Computed values

According to DFT (PBEsol), the neutral Sc vacancy (site 3 of 3) in B-type scandium(III) oxide (C2/m, #12) (periodic cell with 45 atoms) (remark: doubtful: the moment doesn't fit the electron count, so bands are partly filled on this k-mesh) has a net spin magnetic moment per cell of 2.876 μB and a largest local magnetic moment (spin contribution) of 0.390 μB.
According to PET-OMat-S (machine-learned potential), Co3Ag (Pmmn, #59) has a softest optical mode frequency at q = 0 (negative if unstable) of 83.06 cm^-1.
At the DFT (r2SCAN) level, the (001) surface of Na3SbS4 (I-43m) (14.2 Å film) shows an average nearest-neighbor distance of 2.558 Å, a z_max − z_min of the slab's atomic positions of 13.51 Å and a shortest interatomic distance of 2.335 Å.
At the PET-OMat-S (machine-learned potential) level, ZrTiSi2O8 (P1, #1) (remark: doubtful: the cell and its end members may not have kept one structure) shows an enthalpy of mixing ΔH_mix from the C2 end members TiSiO4 and ZrSiO4 of 7.756 meV/atom.
At the HSE06@PBE level, the (010) surface of MgGeAs2 (Pna21) (8.4 Å film) shows an EA of 3.94 eV.
At the MACE-MPA-0 (machine-learned potential) level, In4Ga2Al2SbAs7 (Amm2) shows a volume of 27.2 Å³ per atom.
At the MACE-MPA-0 (machine-learned potential) level, a neutral In-on-Sc antisite in YSc2In2N5 (C2/m, #12) (30-atom supercell, referenced to the pure elements) shows a formation energy of 4.37 eV.
At the r2SCAN+rVV10 level, a (110) slab of iron (Fm-3m, #225) (d_slab = 10.8 Å) (remark: doubtful) shows a calculated energy gap of 0.00 eV. As measured, bulk Fe (phase not stated) has a band gap of 0 eV (a metal, no gap).